First-principles data

With r2SCAN+rVV10, we obtain for Pnma Cs2S(100) on I41/amd TiO2(112) a work of separation (WoS) of 0.40 J/m^2, a minimum distance across the interface d_min of 3.09 angstrom and an interface dipole of -3.21 eV.
With r2SCAN+rVV10, we obtain for hexagonal niobium diselenide (0001) deposited on silicon carbide (110) [F-43m] (remark: this method failed a lab check: work of separation) a work of separation (WoS) of 0.68 J/m^2.
Calculations on cubic Co2MnSi(111) deposited on trigonal titanium diselenide (0001) with r2SCAN+rVV10 yield a work of separation (WoS) of 1.96 J/m^2, a minimum distance across the interface d_min of 2.26 angstrom and a work function of Co2MnSi minus that of TiSe2 of -1.32 eV.
Calculations on orthorhombic SrCaSn(101) deposited on orthorhombic zinc germanium nitride (100) with r2SCAN+rVV10 yield a work of separation (WoS) of 2.06 J/m^2, a minimum distance across the interface d_min of 2.27 angstrom and an interface dipole of -2.03 eV.
With r2SCAN+rVV10, we obtain for P63/mmc Nb2GaC(0001) on R-3m KSmS2(0001) (remark: this method failed a lab check: work of separation) a work of separation (WoS) of 0.30 J/m^2.
With r2SCAN+rVV10, we obtain for Pm-3m ZrIr3(100) on I4/mmm Ca4P2O(001) (remark: this method failed a lab check: work of separation) a work of separation (WoS) of 2.27 J/m^2.
With r2SCAN+rVV10, we obtain for cubic palladium(111) deposited on cubic nickel(111) a work of separation (WoS) of 4.24 J/m^2, a minimum distance across the interface d_min of 2.35 angstrom and a work function of Pd minus that of Ni of 0.27 eV.
Calculations on trigonal calcium magnesium nitride (10-11) deposited on hexagonal beryllium oxide (10-10) with r2SCAN+rVV10 yield a work of separation (WoS) of 0.87 J/m^2, a minimum distance across the interface d_min of 1.61 angstrom and an interface dipole of -0.80 eV.
Calculations on tetragonal strontium bromide (001) deposited on cubic SiGe(110) with r2SCAN+rVV10 yield a work of separation (WoS) of 0.49 J/m^2, a minimum distance across the interface d_min of 2.41 angstrom and an interface dipole of -0.54 eV.
Calculations on cubic lanthanum monosulfide (100) deposited on hexagonal tungsten carbide (10-10) with r2SCAN+rVV10 yield a work of separation (WoS) of 2.78 J/m^2, a minimum distance across the interface d_min of 2.91 angstrom and a work function of LaS minus that of WC of -3.40 eV.
Calculations on hexagonal boron nitride (0001) deposited on orthorhombic ruthenium diphosphide (010) with r2SCAN+rVV10 yield a work of separation (WoS) of 0.34 J/m^2, a minimum distance across the interface d_min of 3.28 angstrom and an interface dipole of -0.39 eV.
With r2SCAN+rVV10, we obtain for hexagonal Ti2AlN(0001) deposited on monoclinic Ga4GeO8(20-1) (remark: this method failed a lab check: work of separation) a work of separation (WoS) of 3.62 J/m^2.
Calculations on palladium(111) in contact with molybdenum monoboride (112) (α-MoB structure) with r2SCAN+rVV10 yield an interfacial cleavage energy of 4.09 J/m^2, a W_adh (upper limit 2 × metal surface energy) of 3.78 J/m^2, a θ_c of 0 deg and a vertical distance across the interface of 1.77 angstrom.
Calculations on monoclinic Hf2Te(100) deposited on tetragonal calcium chromate (101) with r2SCAN+rVV10 (remark: this method failed a lab check: work of separation) yield a work of separation (WoS) of 2.42 J/m^2.
With r2SCAN+rVV10, we obtain for cubic palladium(111) deposited on orthorhombic FeAl6(001) a work of separation (WoS) of 4.67 J/m^2, a minimum distance across the interface d_min of 2.40 angstrom and a work function of Pd minus that of FeAl6 of 0.64 eV.
Calculations on tetragonal Si3Ge(210) [diamond structure (310)] deposited on hexagonal SrAgP(10-12) with r2SCAN+rVV10 yield a work of separation (WoS) of 1.51 J/m^2, a minimum distance across the interface d_min of 2.24 angstrom and an interface dipole of 1.45 eV.
Calculations on monoclinic yttrium tantalate (010) deposited on monoclinic indium germanate (110) with r2SCAN+rVV10 yield a work of separation (WoS) of 2.16 J/m^2, a minimum distance across the interface d_min of 2.14 angstrom and an interface dipole of -0.20 eV.
With r2SCAN+rVV10, we obtain for Im-3m Ta(110) on F-43m ZnS(110) (remark: this method failed a lab check: work of separation) a work of separation (WoS) of 2.58 J/m^2.
With r2SCAN+rVV10, we obtain for CuAu(101) in contact with gallium oxide (0001) (corundum structure) (remark: this method failed a lab check: a work of adhesion's change between two substrates) an interfacial cleavage energy of 1.18 J/m^2, a W_adh (upper limit 2 × metal surface energy) of 1.18 J/m^2 and a θ_c of 99 deg.
With r2SCAN+rVV10, we obtain for rhombohedral Ba2BiSbO6(10-14) deposited on tetragonal lanthanum oxyfluoride (100) a work of separation (WoS) of 1.09 J/m^2, a minimum distance across the interface d_min of 2.41 angstrom and an interface dipole of 1.34 eV.
Calculations on tin(100) in contact with Mo-ended molybdenum diboride (0001) (rhombohedral molybdenum diboride structure) with r2SCAN+rVV10 yield an interfacial cleavage energy of 3.19 J/m^2, a W_adh (upper limit 2 × metal surface energy) of 1.19 J/m^2, a θ_c of 0 deg and a vertical distance across the interface of 2.29 angstrom.
With r2SCAN+rVV10, we obtain for orthorhombic platinum silicide (101) deposited on cubic potassium nickel trifluoride (110) (remark: this method failed a lab check: work of separation) a work of separation (WoS) of 0.63 J/m^2.
With r2SCAN+rVV10, we obtain for tetragonal zinc tin arsenide (110) deposited on tetragonal AlGaAs2(100) [zincblende (110)] an interfacial separation energy per unit area of 1.78 J/m^2, a closest atomic contact across the interface of 2.43 angstrom and an interface dipole of 0.02 eV.
With r2SCAN+rVV10, we obtain for cubic HfPdSn(110) deposited on orthorhombic osmium diantimonide (110) a work of separation (WoS) of 2.07 J/m^2, a minimum distance across the interface d_min of 2.50 angstrom and an interface dipole of 0.03 eV.
Calculations on platinum(111) in contact with dimolybdenum nitride (101) (anti-anatase structure) with r2SCAN+rVV10 (remark: this method failed its lab check) yield an interfacial cleavage energy of 3.68 J/m^2, a W_adh (upper limit 2 × metal surface energy) of 3.68 J/m^2 and a θ_c of 41 deg.
With r2SCAN+rVV10, we obtain for cubic lead titanate (110) deposited on orthorhombic iron diselenide (101) a work of separation (WoS) of 0.92 J/m^2, a minimum distance across the interface d_min of 1.88 angstrom and an interface dipole of -0.51 eV.
Calculations on CuZn(110) in contact with TaN-ended tantalum nitride (11−21) (ε-TaN structure) with r2SCAN+rVV10 yield an interfacial cleavage energy of 2.47 J/m^2, a W_adh (upper limit 2 × metal surface energy) of 2.47 J/m^2, a θ_c of 58 deg and a vertical distance across the interface of 2.18 angstrom.
Calculations on orthorhombic copper antimony disulfide (001) deposited on monoclinic LSO(20-1) with r2SCAN+rVV10 yield a work of separation (WoS) of 0.76 J/m^2, a minimum distance across the interface d_min of 1.99 angstrom and an interface dipole of 0.35 eV.
Calculations on cubic gallium nitride (110) deposited on hexagonal beryllium oxide (11-20) with r2SCAN+rVV10 yield a work of separation (WoS) of 0.75 J/m^2, a minimum distance across the interface d_min of 1.61 angstrom and an interface dipole of 0.02 eV.
With r2SCAN+rVV10, we obtain for indium(101) in contact with B-ended rhenium diboride (0001) (rhenium diboride structure) an interfacial cleavage energy of 1.23 J/m^2, a W_adh (upper limit 2 × metal surface energy) of 1.03 J/m^2, a θ_c of 0 deg and a vertical distance across the interface of 2.43 angstrom.
Calculations on orthorhombic La2TiO5(001) deposited on cubic tin telluride (110) with r2SCAN+rVV10 yield a work of separation (WoS) of 0.59 J/m^2, a minimum distance across the interface d_min of 2.07 angstrom and an interface dipole of -1.58 eV.
With r2SCAN+rVV10, we obtain for P-4m2 CdZnTe2(001) [zincblende (100)] on P-3m1 Mg3Nb6O11(01-12) a work of separation (WoS) of 1.05 J/m^2, a minimum distance across the interface d_min of 1.96 angstrom and an interface dipole of 0.95 eV.